- In<sub>6</sub>As<sub>3</sub>SbP<sub>2</sub> (P31m): PET-OMAD-S+D3(BJ) (machine-learned potential) K<sub>0</sub> 59 GPa
- SrEuSiGe<sub>3</sub> (Imm2): PET-OMat-S (machine-learned potential) K<sub>0</sub> 48 GPa
- MnFeCo<sub>6</sub>Si<sub>8</sub> (R3): PET-OMat-S (machine-learned potential) K<sub>0</sub> 213 GPa
- ordered Sn<sub>0.25</sub>Si<sub>0.75</sub>C (Cm): PET-MAD-S 1.6 (machine-learned potential) K<sub>0</sub> 159 GPa
- ordered CsCd<sub>0.5</sub>Hg<sub>0.5</sub>Cl<sub>3</sub> (Fm-3m): PET-MAD-S 1.6 (machine-learned potential) K<sub>0</sub> 33 GPa
- In2AsP (P-4m2): MACE-MPA-0 (machine-learned potential) K<sub>0</sub> 61 GPa
- Ti<sub>3</sub>NbCN<sub>3</sub> (Cm): MACE-MPA-0 (machine-learned potential) K<sub>0</sub> 265 GPa
- Al<sub>2</sub>NP (R-3m): GGA-PBEsol K<sub>0</sub> 151 GPa
- TlBiSeTe (R3m): PET-OMAD-S (machine-learned potential) K<sub>0</sub> 35 GPa
- NaGaF<sub>4</sub> (Cmcm): PET-MAD-S 1.6 (machine-learned potential) K<sub>0</sub> 66 GPa
- Ga2AlInAs2Bi2 (Pm): PET-MAD-S 1.6 (machine-learned potential) K<sub>0</sub> 50 GPa
- Hf<sub>5</sub>C<sub>2</sub>N<sub>3</sub> (I4/mmm): PET-MAD-S 1.6 (machine-learned potential) K<sub>0</sub> 222 GPa